r2SCAN+rVV10 gives KCuS (space group Pnma) a shear modulus of 4 GPa and a Young's modulus of 13 GPa.
r2SCAN+rVV10 gives CaHg2As2 (space group P-3m1) a shear modulus of 19 GPa and a Young's modulus of 52 GPa.
r2SCAN predicts that Ta3WCoNi3B4 (space group Pm) has a shear modulus of 193 GPa and a Young's modulus of 477 GPa.
r2SCAN predicts that Zn2InRuO6 (space group R3) has a shear modulus of 70 GPa and a Young's modulus of 187 GPa.
r2SCAN predicts that MoFe3Al6Si2 (space group P4/nmm) has a shear modulus of 126.1 GPa and a Young's modulus of 292 GPa.
r2SCAN+U predicts that ZnMn4O5 (space group P6_3mc) has a shear modulus of 28 GPa and a Young's modulus of 78 GPa.
r2SCAN+U+rVV10 gives Fe3SI4 (space group P1) a shear modulus of 6 GPa and a Young's modulus of 16 GPa.
r2SCAN+rVV10 predicts that Sr5Bi6NiO12Br6 (space group Amm2) has a shear modulus of 28 GPa and a Young's modulus of 71 GPa.
r2SCAN gives Ti2TcO6 (space group Pnnm) a shear modulus of 106 GPa and a Young's modulus of 278 GPa.
r2SCAN gives Mg2ScCr3O6(CO3)2 (space group P1) a shear modulus of 71 GPa and a Young's modulus of 178 GPa.
r2SCAN predicts that PaMn2GaGe (space group I4mm) has a shear modulus of 44 GPa and a Young's modulus of 114 GPa.
r2SCAN predicts that FeCoSb (space group F-43m) has a shear modulus of 61 GPa and a Young's modulus of 160 GPa.
r2SCAN predicts that MnBe3 (space group R-3m) has a shear modulus of 138 GPa and a Young's modulus of 292 GPa.
r2SCAN predicts that OsB (space group P-6m2) has a shear modulus of 233 GPa and a Young's modulus of 579 GPa.
r2SCAN predicts that Zr4TaNbN6 (space group Pm) has a shear modulus of 181 GPa and a Young's modulus of 447 GPa.
r2SCAN gives Fe4CuAl5 (space group P4/m) a shear modulus of 82 GPa and a Young's modulus of 205 GPa.
r2SCAN gives AcPdO3 (space group Pnma) a shear modulus of 27 GPa and a Young's modulus of 76 GPa.
r2SCAN+rVV10 predicts that Li4Tl2BiSb (space group P6_3/mmc) has a shear modulus of 22 GPa and a Young's modulus of 55 GPa.
r2SCAN predicts that NaRuO2F2 (space group P-42_1m) has a shear modulus of 30 GPa and a Young's modulus of 82 GPa.
r2SCAN gives V5B2As (space group I4/mcm) a shear modulus of 181.5 GPa and a Young's modulus of 434 GPa.
r2SCAN gives Ti5VCrBi (space group R3m) a shear modulus of 51 GPa and a Young's modulus of 132 GPa.
r2SCAN gives half-Heusler MnPtSn (space group F-43m) a shear modulus of 31 GPa and a Young's modulus of 84 GPa.
r2SCAN predicts that ScTi4Co3Pd12 (space group P4mm) has a shear modulus of 86 GPa and a Young's modulus of 222 GPa.
r2SCAN gives MgSb2S4 (space group Fd-3m) a shear modulus of 21 GPa and a Young's modulus of 56 GPa.
r2SCAN+U predicts that Cu2NiF8 (space group Pbcn) has a shear modulus of 52 GPa and a Young's modulus of 131 GPa.
r2SCAN gives Hf2V3FeC2 (space group P4mm) a shear modulus of 123 GPa and a Young's modulus of 301 GPa.
r2SCAN+U gives CuCoO2 (space group P6_3/mmc) a shear modulus of 74 GPa and a Young's modulus of 198 GPa.
r2SCAN+rVV10 predicts that CrTeI (space group P2_1/m) has a shear modulus of 15 GPa and a Young's modulus of 37 GPa.
r2SCAN+U predicts that BaFe4O4(AsO4)2 (space group R3m) has a shear modulus of 42 GPa and a Young's modulus of 113 GPa.
r2SCAN gives ZrNH (space group P-62m) a shear modulus of 160 GPa and a Young's modulus of 391 GPa.
r2SCAN gives Fe9Sn (space group Cmmm) a shear modulus of 57 GPa and a Young's modulus of 153 GPa.
r2SCAN predicts that CrNi8Si2 (space group Immm) has a shear modulus of 89 GPa and a Young's modulus of 232 GPa.